Computed values

Formula & Space group & System & Functional & Remark & Result \\
\hline
MgCd2ZnS4 & P-42m & - & PET-MAD-S 1.6 (machine-learned potential) & - & bulk modulus B 64 GPa \\
monoclinic Sr$_2$CdPBi & P2$_1$/m & - & MACE-MPA-0 (machine-learned potential) & - & bulk modulus B 30 GPa \\
trigonal Ti$_9$Al$_3$C$_2$N & P$\bar{3}$m1 & -2.4% biaxial strain in the (10-10) plane & MACE-MPA-0 (machine-learned potential) & - & strain-induced change in total energy 15.93 meV per atom; average in-plane normal stress (+ tensile, − compressive) -7.792 GPa \\
tetragonal MnPt$_3$ & P4/mmm & - & PBEsol & not the ground state & formation enthalpy -0.17 eV atom⁻¹ \\
triclinic C$_{30}$H$_{32}$N$_2$O$_2$ & P$\bar{1}$ & at 3 GPa & PET-MAD-S 1.6+D3(BJ) (machine-learned potential) & - & lowest zone-centre optic mode frequency (negative when imaginary) 54.78 cm-1 \\
hexagonal Ti$_2$SnO & P6$_3$/mmc & - & r2SCAN & - & density of electronic states g(E) within roughly 0.2 eV on either side of the Fermi level 0.600 states/eV per atom \\
tetragonal SrCuSb & P4/nmm & - & r2SCAN & - & V/N 25.7 Å³ per atom \\
rhombohedral Ir$_2$RhAl$_4$ & R$\bar{3}$m & - & N12 & - & V/N 14.5 Å³ per atom \\
rhombohedral Sc$_2$SbS & R$\bar{3}$m & on the lattice of Sc2BiS & PBEsol & - & bulk modulus B 76 GPa \\
hexagonal Ni$_5$Cu & P$\bar{6}$m2 & -1.5% biaxial strain in the (0001) plane & PBEsol & - & V/N 10.3 Å³ per atom \\
monoclinic In$_2$MnHf$_2$S$_6$ & C2/m & - & MACE-MPA-0 (machine-learned potential) & - & arithmetic mean of the Voigt and Reuss shear moduli 16.43 GPa; VRH-averaged elastic modulus E 41.68 GPa; ν$_H$ 0.269; aggregate compressional wave velocity V$_P$ 3.180 km/s; speed of sound (shear waves, polycrystal) 1.788 km/s; θ$_D$^el 204.0 K \\
monoclinic C$_8$H$_4$N$_2$ & P2$_1$/c & - & HSE06+D3 & - & d$_{min}$(H–first shell) 1.080 Å; maximum first-shell bond length around hydrogen 1.082 Å \\
trigonal CdZn$_5$Se$_4$Te$_2$ & P31m & -0.8% biaxial strain in the (0001) plane & PBEsol & - & hole effective mass (harmonic mean over directions) 0.223 mₑ; strain-induced change in total energy 1.318 meV per atom; average in-plane normal stress (+ tensile, − compressive) -0.932 GPa \\
L12 LaPd$_3$ & - & - & PET-OMAD-S (machine-learned potential) & - & aggregate compressional wave velocity V$_P$ 5.987 km/s; speed of sound (shear waves, polycrystal) 3.254 km/s; θ$_D$^el 415.5 K \\
orthorhombic Hf$_2$ZnAl & Pmmm & - & LDA & - & lowest zone-centre optic mode frequency (negative when imaginary) 89.24 cm-1 \\
BeCd6Te7 & R3 & - & PET-OMAD-S (machine-learned potential) & - & bulk modulus B 42 GPa \\
rhombohedral Mg$_2$In$_3$MnS$_8$ & R$\bar{3}$m & - & r2SCAN & - & density of electronic states g(E) within roughly 0.4 eV on either side of the Fermi level 0.145 states/eV per atom; spin polarisation near the Fermi level 99.65 %; largest atomic spin magnetic moment 3.977 Bohr magnetons \\
TlZr2N MAX phase & - & - & SevenNet-0 (machine-learned potential) & - & arithmetic mean of the Voigt and Reuss shear moduli 30.88 GPa; VRH-averaged elastic modulus E 85.35 GPa; elastic stiffness c11 164.8 GPa; elastic stiffness c12 86.40 GPa; elastic stiffness c13 106.4 GPa; elastic stiffness c33 160.0 GPa \\
Cs2KHTe2O8 & C2/m & - & HSE06 & - & density 3.877 g cm⁻³; mean nearest-neighbour (NN) spacing 1.921 Å; unit-cell edge length a 11.58 Å; lattice parameter b 6.461 Å; lattice parameter c 8.926 Å; β (conventional cell) 117.9 deg \\
orthorhombic WMoRuCu & Pmm2 & - & PBEsol & - & V/N 14.0 Å³ per atom \\
hexagonal NbAu$_2$ & P6/mmm & -4.5% biaxial strain in the (11-20) plane & rev-vdW-DF2 & - & calculated electronic band gap 0.00 eV \\
monoclinic Sn$_2$PtS$_6$ & C2/m & at 6 GPa & HSE06+D3(BJ) & - & V/N 18.7 Å³ per atom \\
Na2LiCoH6 & P-3m1 & - & PBEsol+DMFT & - & largest persistent d-electron local moment in the paramagnet 0.000 Bohr magnetons; max. d-shell μ$_{inst}$ 1.152 Bohr magnetons \\
Zn8S6TeSe & Pm & - & PET-OMAD-S (machine-learned potential) & without LO-TO splitting & highest phonon wavenumber at q = 0 (without LO–TO splitting) 331 cm-1 \\
orthorhombic NbMoO$_5$ & Pmma & on the lattice of IrMoO5 & HSE06 & - & density of electronic states g(E) within roughly 0.4 eV on either side of the Fermi level 0.226 states/eV per atom \\
monoclinic NaH$_3$NBr & P2$_1$ & - & MACE-MPA-0+D3(BJ) (machine-learned potential) & without LO-TO splitting & highest phonon wavenumber at q = 0 (without LO–TO splitting) 3452 cm-1 \\
tetragonal ZrRh$_4$Au$_4$ & I4/mmm & - & PET-OMat-S (machine-learned potential) & - & arithmetic mean of the Voigt and Reuss shear moduli 69.75 GPa; VRH-averaged elastic modulus E 185.6 GPa; elastic stiffness c11 274.0 GPa; elastic stiffness c12 124.4 GPa; elastic stiffness c13 153.1 GPa; elastic stiffness c33 236.5 GPa \\
triclinic C$_{14}$H$_{12}$F$_{12}$I$_2$N$_2$ & P$\bar{1}$ & at 4 GPa & HSE06+D3(BJ) & doubtful & electron effective mass 7.55 mₑ \\
tetragonal FeCuGa$_2$ & P4/mmm & - & LDA & doubtful: it includes the strain energy of another functional's geometry & formation enthalpy -0.13 eV atom⁻¹ \\
Zr4Co3NiSi4 & I-42m & +1.5% biaxial strain in the (001) plane & PBEsol+DMFT & - & largest persistent d-electron local moment in the paramagnet 0.383 Bohr magnetons; max. d-shell μ$_{inst}$ 1.424 Bohr magnetons; m*/m$_{band}$ 1.261 \\
CuSbTe2 & Amm2 & - & r2SCAN & - & density 7.214 g cm⁻³; mean nearest-neighbour (NN) spacing 2.728 Å; unit-cell edge length a 4.045 Å; lattice parameter b 5.783 Å; lattice parameter c 8.669 Å; ⟨d$_{NN}$⟩ (Cu site, 6-fold coordination) 2.760 Å \\
hexagonal FeCo$_3$ & P6$_3$/mmc & - & AM05 & - & magnetic moment 1.84 μB/atom \\